[La(C2H3O2)2(H2O)5]+ in water (distorted capped square antiprismatic, singlet, ligand bound by 4 carboxyl O; ligand, in any protonation state: acetate) was studied in B3LYP-D4/C-PCM with no outer waters, where its shortest distance from La to a coordinated carboxyl O atom equals 2.629 Å, its max r(La–O) for bound carboxyl O equals 2.639 Å, its d_min(La–OH2) equals 2.641 Å and its La–H2O bond length (max) equals 2.655 Å.